crystal  symmetry  system  theory  remark  result
NaCl-type MgO–CaO superlattice with (110) orientation  -  3 and 1 cation planes in turn, stress-free, space group Pmmm, pseudocubic axes a ≤ b  DFT (PBEsol)  not checked against measurements  lattice constant a 4.356 Å; length of lattice vector b 4.356 Å; lattice parameter c 4.418 Å; V_f.u. 20.96 Å³; maximum deviation from 90° of the angles between lattice vectors 0.5 deg
amorphous In-Zn oxide (In:Zn = 1:3)  -  Zn atom (neighbours O at 1.91, 1.92 and 2.01 Å; nearest metal Zn at 3.01 Å; 2.0 Å from the defect) at an O vacancy (charge +1; the missing O was bonded to 1 In and 3 Zn; nearest metals Zn at 1.8 Å, Zn at 2.0 Å, Zn at 2.4 Å, In at 2.6 Å and Zn at 3.1 Å)  LAK on r2SCAN geometries  a learned potential made the glass; it may ionize in a larger cell; this form is never the stable one in HSE06  atomic s spin population ρ_s in the PAW sphere 0.030 electrons; p-electron spin moment of the atom within its PAW sphere 0.037 electrons; l = 2 spin population in the atom's PAW augmentation sphere 0.009 electrons
C6* chain scission to 2 CCC* over Si-terminated CoSi2(111)  -  chain-C6: a chain of bare carbon atoms  optB88-vdW//rev-vdW-DF2  the same calculation in rev-vdW-DF2 missed its lab check; the surface itself rearranges; a much lower path may exist  E_a from the adsorbed reactant 2.08 eV
S-substitutional N in freestanding ML 1T-SnS2  -  -  hybrid DFT (HSE06)  the same atoms are lower as another defect; such values missed their lab check  ε(+/0) − E_v 0.45 eV; E_c − ε(+/0) 2.07 eV; (+1/0) transition level referenced to vacuum -6.99 eV
the reaction SiHI* → SiH* + I* on Mo/Si-terminated tetragonal MoSi2(110)  -  -  RPBE//rev-vdW-DF2  not checked against measurements  reaction energy for separately adsorbed reactants and products -0.55 eV
CuAu-I ordered InGaAs2  P-4m2  Sb on Ga's site, In and Ga in alternate (001) planes (the real alloy is mostly random), charge +2, atom: Ga with 4 As at 2.46 to 2.53 Å, 4.2 Å from the defect  PBEsol ΔSCF on r2SCAN geometries  such values missed their lab check, which had only other elements; one k-point can split like atoms by about 0.3 eV  Ga 2p core-electron binding energy shift (ΔCEBE) relative to the pristine lattice 0.44 eV
Be + In system (two neutral atoms in free space)  -  lowest electronic state found, head-on collision, by centre-of-mass energy  scalar-relativistic PBE0  not checked against measurements  minimum internuclear distance at a collision energy of 1000 eV 0.3658 Å; minimum internuclear distance at a collision energy of 3000 eV 0.2279 Å
B at the Rh(111)/TaN(0001) coincidence interface with N-terminated WC-type TaN  -  one solute atom per 1.00 nm², matched at 16:13 surface cells, rotated by 13.9°, TaN strained by 1.5% and 1.5%  DFT (r2SCAN)  not checked against measurements; an idealized interface, with no sites tried inside the TaN; the host has moments that may be an artifact; the fracture surfaces are metastable  interstitial-solute segregation energy to the TaN fracture surface from bulk rhodium (negative for favorable segregation) -1.22 eV